Computed values

CaNi2Ge (R-3m) by DFT-r2SCAN => volume 15.3 Å³ per atom
Li4CuAlGe2 (I-42d) by DFT-PBE => volume 14.3 Å³ per atom
ZnAlHfN3 (R3m) by DFT-r2SCAN => volume 11.5 Å³ per atom
Zn2Au2Cr3O12 (C2) by DFT-PBE => volume 21.4 Å³ per atom